Computed values

Compound	Symmetry	Theory	Result
MgZn$_{2}$O$_{3}$	No. 156	PBE	m$_{e}$* 0.21 m₀
K$_{5}$CuSe$_{3}$	No. 189	PBEsol	a 8.640 Å; lattice constant c 4.837 Å; calculated density 2.634 g/cm³; average distance from each atom to its closest neighbor 2.861 Å; minimum first-shell distance around Se 2.392 Å; maximum first-shell bond length around selenium 2.392 Å